With PBEsol+D3(BJ), we obtain for a two-dimensional (2D) nanosheet of Sb2OS2 an electron affinity χ of 3.49 eV. Calculations on a two-dimensional (2D) nanosheet of InS [P6_3/mmc] (N = 2 layers) with PBE0@PBE yield an electron affinity χ of 4.10 eV. Calculations on rhombohedral Al4C3(10-11) [R-3m] (11.5 Å thick film) with DFT (PBEsol) yield an electron affinity χ of 2.82 eV. With HSE06 hybrid DFT, we obtain for columbite-type SnO2(1 0 0) (4.8 Å thick film) an electron affinity χ of 6.38 eV. In the lab, SnO2 (P42/mnm) shows an electron affinity of 4.5 eV. Calculations on a two-dimensional (2D) nanosheet of ordered InTe0.5Se0.25S0.25 with DFT (PBEsol) yield an electron affinity χ of 4.48 eV. Calculations on a two-dimensional (2D) nanosheet of Pb2SO with DFT (PBEsol) yield an electron affinity χ of 3.03 eV. Calculations on a (010) film of Ga2AlNP2 (about 7 Å thick (on the ordered crystal's own axes), with As for the outermost P) with SCAN yield an electron affinity χ of 3.64 eV. With DFT (PBE), we obtain for ordered Ga0.8Al0.2P(1 0 0) [Imm2] (7.8 Å thick film) an electron affinity χ of 4.11 eV. With PBE0@PBE, we obtain for K2PtH4(1 0 0) [I4/mmm] (5.7 Å thick film) an electron affinity χ of 1.14 eV. Calculations on ordered Ga0.5Al0.5N(11-20) [P3m1] (7.9 Å thick film) with DFT-LDA yield an electron affinity χ of 3.97 eV. With HSE06@PBE, we obtain for a (001)-oriented slab of GaN (thickness ≈ 8 Å, Al substituted for the outermost Ga) an electron affinity χ of 2.26 eV. With DFT-LDA, we obtain for ordered Si0.5Ge0.25Sn0.25(11-20) [R3m] (hydrogen-terminated film, 4.1 Å thick) an electron affinity χ of 3.09 eV. With WC, we obtain for rutile MgF2(0 0 1) [P4_2/mnm] (7.7 Å thick film) an electron affinity χ of 1.76 eV. With DFT (PBE), we obtain for the (010) surface of Pb5S4Se [C2/m] (8.6 Å film) an electron affinity χ of 3.34 eV. With optB88-vdW, we obtain for a two-dimensional (2D) nanosheet of matlockite-type BiOI (1 monolayer) an electron affinity χ of 4.92 eV. With HSE06@PBE, we obtain for ordered Zn0.5Cd0.5Se(11-20) [R3m] (8.3 Å thick film) an electron affinity χ of 3.85 eV. With RPBE, we obtain for Sr2HfSnO6(1 0 0) [I4/m] (8.5 Å thick film) an electron affinity χ of 2.80 eV. Calculations on the (11-20) surface of Zn2SeTe [R3m] (6.3 Å film) with DFT (PBE) yield an electron affinity χ of 3.72 eV. Calculations on Ga2AlAsSb2(1 0 0) [Imm2] (4.3 Å thick film) with DFT (PBE) yield an electron affinity χ of 4.10 eV. Calculations on ordered AlSb0.5P0.5(11-20) [R3m] (4.1 Å thick film) with HSE06 hybrid DFT yield an electron affinity χ of 3.47 eV. Calculations on a two-dimensional (2D) nanosheet of GaTe with r2SCAN meta-GGA yield an electron affinity χ of 3.68 eV. Calculations on a two-dimensional (2D) nanosheet of PbZnO2 [P4mm] (N = 3 layers) with HSE06 hybrid DFT (remark: doubtful) yield an electron affinity χ of 3.37 eV. With rev-vdW-DF2, we obtain for a two-dimensional (2D) nanosheet of NbWReS6 [Cm] (N = 2 layers) (remark: doubtful) an electron affinity χ of 4.55 eV. With r2SCAN meta-GGA, we obtain for a sheet of AlB2N3 an electron affinity χ of 1.29 eV.